Computed values

## Cu2SnTaTe5 (P1)
r²SCAN+rVV10 results
ΔHf: -0.19 eV per atom

## CoRuS4 (P21/c)
r2SCAN meta-GGA results
largest site-resolved magnetic moment: 1.15 μB
μ0M: 0.13 T
Fermi-level spin polarization magnitude: 100 %
energy change from FM to the most stable non-FM ordering: 26 meV per magnetic atom

## LiRhS2 (Fd-3m)
r²SCANh results
calculated smallest valence-to-conduction band separation at the same k-point: 2.06 eV
mass per unit volume: 4.58 g/cm³
decomposition energy (negative if stable): 47 meV/atom

## Ag2CuPO4 (P21/c)
r²SCAN+rVV10 results
remark: the magnetic order is undecided
net spin moment: 0.11 Bohr magnetons per atom

## CsCl-type HfOs(210) slab
r2SCAN meta-GGA results
specific surface energy: 3.10 J m-2

## ScV2Ge (Cmcm)
r2SCAN meta-GGA results
ΔHf: -0.48 eV per atom

## Mg5SiP2 (C2/m)
r²SCAN+rVV10 results
calculated VBM–CBM gap: 0.74 eV

## Ni2FeRuO6 (R3)
r²SCAN+U results
energy gain ΔE of the spin-spiral (SS) state vs. the lowest collinear state: 0.0 meV per magnetic atom
magnitude of the spin-spiral wave vector q: 0 ° per nm
spin-spiral turn angle between the closest neighbors that turn, measured from collinear alignment: 0.00 degrees
portion of the energy cost of twisting the magnetic order offset by frustrated couplings: 0.00 %